Simulation summary

| crystal | space group | case | theory | result |
|---|---|---|---|---|
| Be1 C1 N2 | I-4m2 | uniaxially strained by +2% along [001], zero transverse strain | DFT-r2SCAN | mean distance to the nearest neighbour 1.363 Å; shortest distance from C to its first shell of neighbours 1.227 Å; longest distance from C to its first shell of neighbours 1.227 Å |
| M'-lutetium orthotantalate | P2/c | lattice fixed to that of InTaO4 | DFT-r2SCAN | mean distance to the nearest neighbour 1.954 Å; mean distance from the Lu site to its 6 nearest neighbours 2.206 Å |
| Cd1 Cu1 Ti1 Zn1 | Pmmm | lattice fixed to that of TiCuZnAl | DFT-r2SCAN | mean distance to the nearest neighbour 2.705 Å; mean distance from the Cd site to its 12 nearest neighbours 2.720 Å |
| Ge1 Mo1 Si1 | F222 | lattice fixed to that of TiGeSi | DFT-r2SCAN | mean distance to the nearest neighbour 2.578 Å; mean distance from the Mo site to its 10 nearest neighbours 2.727 Å |
| Au1 Cu1 Hf1 In1 | F-43m | lattice fixed to that of HfPdCuIn | DFT-r2SCAN | mean distance to the nearest neighbour 2.796 Å; mean distance from the Au site to its 8 nearest neighbours 2.796 Å |
| Co3 Cr1 | Pm-3m | lattice fixed to that of CrPd3 | DFT-r2SCAN | mean distance to the nearest neighbour 2.753 Å; mean distance from the Co site to its 12 nearest neighbours 2.753 Å |
| Ge1 La1 Ru2 Si1 | I4mm | lattice fixed to that of LaCo2GeSi | DFT-r2SCAN | mean distance to the nearest neighbour 2.487 Å; mean distance from the Ru site to its 4 nearest neighbours 2.358 Å |
| alpha-PbO2-type germanium oxide | - | (001) in-plane biaxial strain of +1.5%, no out-of-plane cell relaxation | DFT-r2SCAN | mean distance to the nearest neighbour 1.881 Å; shortest distance from O to its first shell of neighbours 1.881 Å; longest distance from O to its first shell of neighbours 1.963 Å |
| Cd3 Se2 Te3 Zn2 | Imm2 | (010) in-plane biaxial strain of +2%, no out-of-plane cell relaxation | DFT-HSE06 | mean distance to the nearest neighbour 2.704 Å; shortest distance from Te to its first shell of neighbours 2.686 Å; longest distance from Te to its first shell of neighbours 2.850 Å |
| Hf5 Pd3 | P4/mmm | lattice fixed to that of Hf5Ni3 | DFT-r2SCAN | mean distance to the nearest neighbour 2.790 Å; mean distance from the Pd site to its first shell of neighbours 2.910 Å |
| B2 N1 Ni2 Sr1 | I4/mmm | lattice fixed to that of SrRh2B2N | DFT-r2SCAN | mean distance to the nearest neighbour 1.912 Å; mean distance from the Ni site to its 4 nearest neighbours 2.217 Å |
| AgNa2LaI6 | R3 | on the lattice of KNa2LaI6 | DFT-r2SCAN | mean distance to the nearest neighbour 3.023 Å; mean distance from the Ag site to its 6 nearest neighbours 3.630 Å |